tungsten mononitride(10-10) (#186), 9.9 Å film by DFT (LDA) => work function φ 5.1 eV [measured: WN (phase not stated): work function 5 eV]
MnP$_{2}$GeSe$_{6}$, neutral Se vacancy defect ($\mathrm{Vac_{Se}}$) in a sheet, 30-atom cell by DFT-PBEsol (remark: doubtful) => VBM depth below vacuum 4.8 eV
W$_{2}$Mo$_{2}$TeS$_{3}$Se$_{4}$ (#6) by PET-OMAD-S+D3(BJ) (machine-learned potential) => Voigt–Reuss–Hill shear modulus 41.20 GPa, isotropic Young's modulus in the Voigt–Reuss–Hill (VRH) scheme 103.2 GPa, Γ-point frequency of the computational cell's topmost phonon branch 422.4 cm^-1, excess enthalpy over a mechanical mixture of Pm WMoS$_{2}$Se$_{2}$ and Pm WMoTe$_{2}$Se$_{2}$ 4.900 meV/atom, Poisson's ratio (Hill) 0.252
antifluorite rubidium sulfide(1 1 1), 18.1 Å film by DFT-PBE => VBM depth below vacuum 2.9 eV
InCu3O2 (R-3m) by MACE-MPA-0 (machine-learned potential) => elastic tensor component C$_{11}$ 59.36 GPa, elastic tensor component C$_{12}$ 50.04 GPa, elastic tensor component C$_{13}$ 29.63 GPa, elastic tensor component C$_{33}$ 43.09 GPa, elastic tensor component C$_{44}$ -4.94 GPa
InGaSb$_{2}$(11-20) (#156), 4.4 Å film by DFT-PBEsol => calculated VBM–CBM gap 1.3 eV [measured: bulk Ga0.5In0.5Sb (alloy, F-43m): band gap 0.43 eV]
OsSbSe (#14) by DFT-PBEsol => average volume per atom 20 Å^3/atom
InTaS$_{2}$Se$_{2}$ (#6), sheet, 1 layer by r2SCAN+rVV10 (remark: doubtful) => VBM depth below vacuum 5.9 eV
B20 iron monosilicide(0 0 1), 6.7 Å film by DFT (r2SCAN) (remark: doubtful) => E$_{surf}$ 2.7 J/m^2
HfZrS2Se2 (P3m1) by hybrid DFT (HSE06) => calculated widest band gap in the vicinity of the Fermi level 1.154 eV, calculated E$_{gap}$ (HOMO-LUMO) 1.154 eV
WTa₂CN₂ (Amm2), (010) surface, film 13.8 angstroms in thickness by DFT-PBEsol (remark: doubtful: it includes the strain energy of another functional's geometry) => E$_{surf}$ 3.5 J/m^2
hcp nickel(0001), 4.0 Å film by DFT (LDA) => calculated VBM–CBM gap 0.0 eV [measured: bulk Ni (phase not stated): band gap 0 eV (a metal, no gap)]